Computed values

Ta2Pt9Ni (space group P4/mmm)
functional: vdW-DF-cx
net magnetization: 0.04 Bohr magnetons per atom